[r²SCAN] Nb3Au (Pm-3n), -3% uniaxial strain along [111] (remark: doubtful: the average over energy may be far from the value at the Fermi level itself, and can even change the other way): density of states within about 0.2 eV of the Fermi level = 1.355 states/eV per atom
[PBEsol] TaVO5 (P21/m, no. 11): calculated smallest direct gap = 1.736 eV